Computed values

orthorhombic NiPtCo<sub>2</sub> in Amm2, orthorhombic, -1.5% (100) biaxial strain | PBEsol+DMFT | largest long-lived d-shell local moment in the paramagnetic state 1.035 μB | max. instantaneous d moment 1.692 μB | quasiparticle mass enhancement 2.301
rhombohedral Mn<sub>3</sub>Mg<sub>4</sub>S<sub>6</sub>Se in R3m, rhombohedral, cell parameters taken from Mg<sub>4</sub>Hg<sub>3</sub>S<sub>6</sub>Se | PBEsol+DMFT | largest long-lived d-shell local moment in the paramagnetic state 4.830 μB | max. instantaneous d moment 4.847 μB
Mn4PtPdNi2 in Cmmm, at 10 GPa | PBEsol+DMFT | largest long-lived d-shell local moment in the paramagnetic state 2.856 μB | max. instantaneous d moment 3.209 μB
orthorhombic RhSr<sub>2</sub>PbO<sub>5</sub> in Immm, orthorhombic | PBEsol+DMFT | largest long-lived d-shell local moment in the paramagnetic state 0.371 μB | max. instantaneous d moment 1.358 μB | quasiparticle mass enhancement 1.394
tetragonal HfCo<sub>2</sub>Si<sub>2</sub> in I4/mmm, tetragonal, +2% [110] uniaxial strain | PBEsol+DMFT | largest long-lived d-shell local moment in the paramagnetic state 0.145 μB | max. instantaneous d moment 1.351 μB | quasiparticle mass enhancement 1.266
tetragonal Al<sub>3</sub>NiFe<sub>2</sub> in P4/mmm, tetragonal, cell parameters taken from Fe<sub>2</sub>IrAl<sub>3</sub> | PBEsol+DMFT | largest long-lived d-shell local moment in the paramagnetic state 0.629 μB | max. instantaneous d moment 1.764 μB | quasiparticle mass enhancement 1.716
CrB-type NbB in Cmcm | PBEsol+DMFT | largest long-lived d-shell local moment in the paramagnetic state 0.000 μB | max. instantaneous d moment 1.683 μB | quasiparticle mass enhancement 1.070
monoclinic CoRh<sub>2</sub> in C2/m, monoclinic, +0.75% [010] uniaxial strain | PBEsol+DMFT | largest long-lived d-shell local moment in the paramagnetic state 0.968 μB | max. instantaneous d moment 1.735 μB | quasiparticle mass enhancement 1.910
orthorhombic ordered TiP<sub>0.25</sub>Sb<sub>0.625</sub>As<sub>0.125</sub> in Fmm2, orthorhombic | PBEsol+DMFT | largest long-lived d-shell local moment in the paramagnetic state 0.199 μB | max. instantaneous d moment 1.637 μB | quasiparticle mass enhancement 1.238
Ru2BC in P-6m2 | PBEsol+DMFT | largest long-lived d-shell local moment in the paramagnetic state 0.137 μB | max. instantaneous d moment 1.618 μB | quasiparticle mass enhancement 1.137
trigonal VHfS<sub>3</sub>Te in P3m1, trigonal | PBEsol+DMFT | largest long-lived d-shell local moment in the paramagnetic state 1.210 μB | max. instantaneous d moment 2.127 μB | quasiparticle mass enhancement 2.277
monoclinic BiMn<sub>2</sub>Na<sub>3</sub>O<sub>6</sub> in C2/m, monoclinic, P = 5 GPa | PBEsol+DMFT | largest long-lived d-shell local moment in the paramagnetic state 3.900 μB | max. instantaneous d moment 3.971 μB